First-principles data

Ta$_\text{Al}$ in tetragonal ordered In$_{0.5}$Al$_{0.5}$P in P-4m2, No. 115 was studied in DD-RSH-CAM, where its maximum stable charge state equals 2 e and its lowest stable defect charge state equals -1 e.
An In atom (bonded to 6 O; 3.94 Å from the defect) at an O vacancy (charge +2; the missing O was bonded to 1 In and 2 Ga; nearest metals In at 2.2 Å, Ga at 2.4 Å, Ga at 3.2 Å, In at 3.7 Å and Ga at 3.8 Å) in amorphous mixed oxide of indium, gallium and zinc in the atomic proportions 3:2:1 was studied in LAK on r2SCAN geometries (remark: such values missed their lab check, which had only other elements; a learned potential made the glass), where its ¹¹⁵In nuclear quadrupole coupling constant (C_Q) equals -147 MHz.
perovskite-phase CaTiO$_{3}$ with Na occupying 1 of the Ca sites and Nb occupying 1 of the Ti sites in 8 formula units (one quasi-random cell, stress-free, space group P1, pseudocubic axes a ≤ b ≤ c) was studied in r2SCAN+rVV10 (remark: not checked against measurements; the perovskite cell's tilts and polarity may come from its cation order), where its mean bridging-anion bond angle between neighbouring octahedra equals 154.0 degrees and its maximum lattice angle deviation from 90° equals 1.0 degrees.
Within optB88-vdW//rev-vdW-DF2, adsorbed NH$_{3}$ on the (100) surface of rhodium (1.16 nm² cell) (remark: at best metastable in rev-vdW-DF2; a forced packing, past saturation) is found to have an average adsorption energy per adsorbate at a coverage of 8.6 nm⁻² (negative if bound) of -0.46 eV.
Within rev-vdW-DF2, Zn(C$_{2}$H$_{5}$)$_{2}$ on Ru(0001) with 9.8 preadsorbed O atoms per nm² (1.02 nm² cell) (remark: it may split as it lands) is found to have a q$_{ads}$ (Bader) of 0.31 e, a ΔWF on adsorption of -0.95 eV and an upper end of the adsorbate's harmonic vibrational spectrum of 3014 cm^-1.
the reaction MoO2(acac)2* + H* → MoO2(acac)* + Hacac* on Mo(110) precovered with 4.6 H per nm² (1.75 nm² cell, Hacac: acetylacetone (enol), acac: acetylacetonate) was studied in harmonic transition-state theory on RPBE//rev-vdW-DF2 (remark: an adsorbed state may be short-lived; the barrier may be too high, as the path starts above the reactants' lowest state; the barrier may be too low, as DFT didn't follow the whole path; a lower path may have been missed; only an estimate, as no saddle converged; may be too fast, as any rise to the separated fragments isn't counted), where its log10 k$_{fwd}$ (s⁻¹ per site, unit coverages) at 200 °C equals -8.5, its log10 k$_{fwd}$ (s⁻¹ per site, unit coverages) at 300 °C equals -4.5 and its log10 k$_{fwd}$ (s⁻¹ per site, unit coverages) at 400 °C equals -1.7.
Ti(OiPr)4 adsorbed on bare wurtzite ZnO(10-10) (coverage 0.54 per nm², intact) was studied in rev-vdW-DF2//r2SCAN+rVV10 (remark: not checked against measurements), where its adsorption energy, defined as E(adsorbate/surface) − E(surface) − E(free adsorbate) equals -3.00 eV.
Within r2SCAN with a full core hole, an O atom (neighbours Ga at 1.84 Å (which has 3 O), Zn at 1.86 Å (3 O), Zn at 1.93 Å (4 O); 2.34 Å from the defect) at an O vacancy (charge 0; the missing O was bonded to 2 Ga and 1 Zn; nearest metals Ga at 1.5 Å, Ga at 1.6 Å, Zn at 2.4 Å, Zn at 3.1 Å and Ga at 3.2 Å) in Ga-Zn-O in the amorphous phase (Ga:Zn at. ratio 2:1) (remark: such values missed their lab check; a learned potential made the glass) is found to have a shift in the O K-edge absorption threshold with respect to the same atom without the defect of -0.12 eV and a ΔE$_{centroid}$ (O K-edge XAS, relative to the same atom without the defect) of -0.01 eV.
Within DFT-PBEsol, a 5-atom Co cluster on bare hexagonal La2O3(0001) (unreacted with the surface) (remark: the same calculation in r2SCAN+rVV10 missed its lab check) is found to have an E(heaped or upright) − E(flat-lying) of -0.30 eV.
Within r2SCAN+rVV10, RuCp2 adsorbed on fluorinated monoclinic ZrO2(001), with 7.5 bridging F per nm² (coverage 0.93 per nm², intact) (remark: not checked against measurements) is found to have an adsorption energy, defined as E(adsorbate/surface) − E(surface) − E(free adsorbate) of -0.76 eV.
Within r2SCAN ΔSCF, a Sn$_\text{C}$-Al$_\text{C}$ pair in cubic diamond (C) (charge +1, atom: Sn with 6 C at 1.95 to 2.37 Å and 1 Al at 2.30 Å, part of the defect) (remark: such values missed their lab check, which had only other elements; one k-point can split like atoms by about 0.3 eV) is found to have a ΔE$_{B}$(Sn 3d) relative to Sn_C (q = 0) of 1.10 eV, a Sn 3d initial-state CLS vs. Sn_C (q = 0) of 1.05 eV and a Sn 3d XPS shift due to final-state effects (referenced to tin substituting for carbon in the 0 charge state) of 0.05 eV.
Ar at the fcc Cu Σ17(410)[001] symmetric tilt grain boundary (one solute atom per 0.79 nm²) was studied in RPBE (remark: only its sign in r2SCAN was checked against measurements), where its Δ(2γ_int) per solute atom in the Rice-Wang model, solute at its most stable site on either fracture surface (negative = embrittling) equals -3.90 eV.